With rVV10, we obtain for Pb₂CdI₆ [P3̄1m, trigonal] (-2.25% biaxial strain in the (0001) plane) an energy relative to the unstrained structure of 4.223 meV/atom and an average in-plane stress (tensile positive) of -0.752 GPa.
Calculations on CsAuZnSe₂ [Cmme, orthorhombic] (+3.38% shear strain between [001] and [100]) with r2SCAN yield an ε_s of 10.